Calculated properties

Compound & System & Theory & Remark & Work function of the uncoated surface [eV] \\
\hline
unmodified copper (111) & ordered monolayer of the phosphonic acid C12H27O3P (R-PO(OH)2 → RPO3* + H2, R = dodecyl), packing density 5.21 molecules/nm², 2 per supercell & BEEF-vdW on rev-vdW-DF2 geometries & not checked against measurements & 4.99 \\